Crystal  Space group  Case  Theory  Remark  Result
barium pyroarsenate (Ba2As2O7)  P-1  -  r2SCAN+U ΔSCF, scaled to measurement  -  estimated energy of the first Ce³⁺ 4f–5d absorption band 3.91 eV
Mg3CdS4  P-43m  (221) surface  DFT-r2SCAN  may be polar  specific surface energy 0.87 J/m^2